First-principles data

With HSE06-D3(BJ)//r2SCAN+rVV10, we obtain for the reaction O-[C3H9Si]* + Mn(iPr-amd)2 → O-Mn(iPr-amd)* + [C3H9Si]iPr-amd (Mn(iPr-amd)2 = bis(N,N'-diisopropylacetamidinato)manganese) at a full inhibitor layer of (dimethylamino)trimethylsilane (bound by SiMe3(NMe2) + H* → SiC3H9* + C2H7N; 2.8 per nm²) on amorphous SiO2 surface with an OH density of 4.1 nm⁻² (supercell area of 1.45 nm²) (remark: not checked against measurements; a higher saddle may lie on the way; an unconfirmed saddle; one patch of a glass that a learned potential made; the slab has a lower form) an ETS relative to the separated reactants of 2.74 eV and a barrier height measured from the adsorbed state of 3.67 eV. With transition-state theory on r2SCAN+rVV10, we obtain for the reaction [C6H5FN]* + Ru(tmm)(CO)3 → [C6H5FN]Ru(tmm)(CO)2* + CO (Ru(tmm)(CO)3 = tricarbonyl(trimethylenemethane)ruthenium) at a full inhibitor layer of FC6H4NH2 (bound by FC6H4NH2 → C6H5NF* + ½ H2; 2.5 per nm²) on bare Ru(0001) (1.57 nm² cell, gas at 10 Pa) (remark: not checked against measurements; an unconfirmed saddle; with estimated vibrations) a log10(ν / s⁻¹) of the reaction out of the adsorbed state at 250 °C of 12.5 and a log10(k/s⁻¹) from the adsorbed state at 250 °C of -2.1.